Computed values

Within ωB97M-V/SMD//B3LYP-D4, aqueous-phase Si–Si bond scission by water (aided by H3PO4) in the SiH2(OH)-SiH3 cluster model of Si (3 further explicit waters, etchant at 1 mol/L, direct path with no adduct) (remark: this method missed its lab check) is found to have a reactant complex (RC) electronic energy relative to infinitely separated reactants of -38.8 kJ mol⁻¹, an electronic energy of the transition state relative to the separated reactants (Si-O forms, Si-Si breaks and 3 H transfers) of 56.3 kJ/mol and an electronic energy of the post-reaction complex with respect to the separated reactants of -132.9 kJ mol⁻¹.

Within ωB97M-V/SMD//B3LYP-D4, the aqueous-phase oxidation of GeH2(SiH3)-SiH3 (a cluster representing SiGe) at the Ge-Si bond by the HO2⁻ ion (4 further explicit waters, etchant at 1 mol/L, multistep oxidation) (remark: this method missed its lab check) is found to have a reactant complex (RC) electronic energy relative to infinitely separated reactants of -22.7 kJ mol⁻¹, an electronic energy of the first transition state (Si-O bond formation) relative to the separated reactants of -19.5 kJ mol⁻¹, an electronic energy of the first intermediate relative to the separated reactants (with the bond whole) of -35.4 kJ/mol, an electronic energy of the germanium–silicon bond cleavage transition state (TS2) referenced to the infinitely separated reactants of -7.9 kJ mol⁻¹, an electronic energy of the second intermediate relative to the separated reactants (with the bond broken and nothing in its place) of -33.0 kJ/mol and an electronic energy of the third transition state relative to the separated reactants (Ge-O forms, O-O breaks and H transfer) of -4.3 kJ/mol.

the SiF3-N(SiH3)2 + HF reaction in water (Si–N bond breaking, silicon nitride cluster model) (no further explicit waters, etchant at 1 mol/L, associative path) was studied in ωB97M-V/SMD//B3LYP-D4 (remark: this method missed its lab check), where its reactant complex (RC) electronic energy relative to infinitely separated reactants equals -7.2 kJ mol⁻¹, its TS1 electronic energy relative to infinitely separated reactants (Si-F bond forming, H transferring) equals 63.2 kJ mol⁻¹, its electronic energy of INT (adduct) relative to infinitely separated reactants equals -73.4 kJ mol⁻¹, its electronic energy of the silicon–nitrogen bond cleavage transition state (TS2) referenced to the infinitely separated reactants equals -56.4 kJ mol⁻¹ and its electronic energy of the post-reaction complex with respect to the separated reactants equals -57.7 kJ mol⁻¹.

the aqueous cleavage of the Si-C bond of SiF3-C6H5 (a cluster model of a low-k film, as made or after a plasma) by acid hydrolysis with H3O⁺ (3 further explicit waters, etchant at 1 mol/L, associative path) was studied in ωB97M-V/SMD//B3LYP-D4 (remark: this method missed its lab check; probably too high, as the hydronium must stay beside the bond), where its reactant complex (RC) electronic energy relative to infinitely separated reactants equals -27.5 kJ mol⁻¹, its electronic energy of the first transition state (Si-O bond formation) relative to the separated reactants equals -13.9 kJ mol⁻¹, its electronic energy of INT (adduct) relative to infinitely separated reactants equals -23.0 kJ mol⁻¹, its electronic energy change from the separated reactants to the second transition state, in which the Si–C bond is cleaved and 2 H transfers take place equals 87.7 kJ mol⁻¹ and its electronic energy of the post-reaction complex with respect to the separated reactants equals -111.1 kJ mol⁻¹.

Within ωB97M-V/SMD//B3LYP-D4, the H2PO4⁻-assisted Si–O hydrolysis step in the aqueous etching of SiO2 (modeled by the Si(OSiH3)3-OH cluster) (3 further explicit waters, etchant at 1 mol/L, associative path) (remark: this method missed its lab check) is found to have a reactant complex (RC) electronic energy relative to infinitely separated reactants of -43.0 kJ mol⁻¹, an electronic energy of the first transition state (Si-O bond formation) relative to the separated reactants of -17.7 kJ mol⁻¹, a relative electronic energy of the first intermediate (adduct, separated reactants = 0) of -25.9 kJ mol⁻¹, a second-step (H transfer) transition-state electronic energy relative to the reactants at infinite separation of -12.1 kJ mol⁻¹, an electronic energy of the second intermediate (adduct) relative to the isolated reactants of -14.0 kJ mol⁻¹ and a ΔE(TS3, H transfer) relative to isolated reactants of -5.8 kJ mol⁻¹.

the aqueous oxidation of the Si-Ge bond of SiH(GeH3)(OH)-GeH3 (a cluster model of SiGe) by ClO⁻ (3 further explicit waters, etchant at 1 mol/L, one-step oxidation) was studied in ωB97M-V/SMD//B3LYP-D4 (remark: this method missed its lab check), where its reactant complex (RC) electronic energy relative to infinitely separated reactants equals -48.9 kJ mol⁻¹, its electronic energy of the transition state relative to the separated reactants (Si-O forms, Ge-O forms, Si-Ge breaks and O-Cl breaks) equals -32.4 kJ/mol and its electronic energy of the post-reaction complex with respect to the separated reactants equals -495.5 kJ mol⁻¹.

Within ωB97M-V/SMD//B3LYP-D4, the aqueous cleavage of the Si-Si bond of SiF-Si at a corner of a ten-atom cage cut from silicon and capped with H, as on a (111) face (a cluster model of silicon) by water (helped by NH3) (3 further explicit waters, etchant at 1 mol/L, associative path) (remark: this method missed its lab check) is found to have a reactant complex (RC) electronic energy relative to infinitely separated reactants of -29.7 kJ mol⁻¹, a TS1 electronic energy relative to infinitely separated reactants (Si-O bond forming, H transferring) of -10.0 kJ mol⁻¹, a relative electronic energy of the first intermediate (adduct, separated reactants = 0) of -53.0 kJ mol⁻¹, an electronic energy of the bond-cleaved second intermediate (new substituent at the center) measured from the reactants at infinite separation of -40.1 kJ mol⁻¹, a ΔE(TS3, H transfer) relative to isolated reactants of 0.0 kJ mol⁻¹ and an electronic energy of the post-reaction complex with respect to the separated reactants of -117.8 kJ mol⁻¹.

Si-Ge bond breaking by acid hydrolysis (H3O⁺, aqueous) in the SiH(GeH3)2-GeH3 cluster model of SiGe (3 further explicit waters, etchant at 1 mol/L, direct path with no adduct) was studied in ωB97M-V/SMD//B3LYP-D4 (remark: this method missed its lab check; probably too high, as the hydronium must stay beside the bond), where its reactant complex (RC) electronic energy relative to infinitely separated reactants equals -24.7 kJ mol⁻¹, its ΔE_elec of the TS relative to the reactant asymptote, Si-O forms, Si-Ge breaks, 2 H transfers equals 113.4 kJ mol⁻¹ and its electronic energy of the post-reaction complex with respect to the separated reactants equals -56.1 kJ mol⁻¹.